When NiAs-type scandium monotelluride (space group P63/mmc) (uniaxial [1-100] strain of +2%, laterally clamped) is calculated with LAK (remark: doubtful), the mean Fermi speed is 2.947 10⁵ m/s.

We ran LDA on B2 MnPd (space group Pm-3m) (+2% biaxial strain in the (110) plane, other dimensions held) (remark: not the ground state; doubtful) and found that its mean Fermi speed is 4.423 10⁵ m/s.

We ran LDA (VWN) on Sn3C (space group R-3m) (remark: doubtful) and found that its mean Fermi speed is 9.630 10⁵ m/s.

When AuPbAs (space group P3m1) (in the unit cell of AuSbAs) is calculated with LDA (remark: doubtful), the mean Fermi speed is 10.14 10⁵ m/s.

When ZnGe (space group Cm) is calculated with r²SCAN (remark: doubtful), the mean Fermi speed is 6.559 10⁵ m/s.

We ran r2SCAN+D3(BJ) on Ca3Mg (space group P-6m2) (remark: doubtful) and found that its mean Fermi speed is 3.240 10⁵ m/s.

When Ti (space group P6/mmm) (+2.4% uniaxial strain along [1-100], other dimensions held) is calculated with HSE, the mean Fermi speed is 2.101 10⁵ m/s, the total energy per atom referenced to zero strain is 6.424 meV per atom and the uniaxial tensile stress (negative in compression) is 5.232 GPa.

When Nb2CrCu (space group Fm-3m) is calculated with N12-SX (remark: doubtful), the mean Fermi speed is 4.197 10⁵ m/s.

When AuCu I (uniaxial [001] strain of -2.4%, laterally clamped) is calculated with HSE (remark: doubtful), the mean Fermi speed is 12.65 10⁵ m/s.

We ran v2-sregTM on Ir3Li (space group P4/mmm) and found that its mean Fermi speed is 4.679 10⁵ m/s.

We ran GGA-PBEsol on BaAu2 (space group P6/mmm) (remark: doubtful) and found that its mean Fermi speed is 6.200 10⁵ m/s.

When ZrAuSn2 (space group P4/mmm) (in the unit cell of ZrAuGe2) is calculated with LDA (remark: doubtful), the mean Fermi speed is 5.330 10⁵ m/s.

When La2RuSe (space group P4/mmm) is calculated with HSE (remark: doubtful), the mean Fermi speed is 3.337 10⁵ m/s.

When BiTe3 (space group P4/mmm) is calculated with HSE, the mean Fermi speed is 13.91 10⁵ m/s.

We ran GGA-PBEsol on La3Sn (space group Pm-3m) (remark: doubtful) and found that its mean Fermi speed is 3.209 10⁵ m/s.

When In (space group P63/mmc) (started as P63/mmc) is calculated with r²SCAN (remark: doubtful), the mean Fermi speed is 10.88 10⁵ m/s.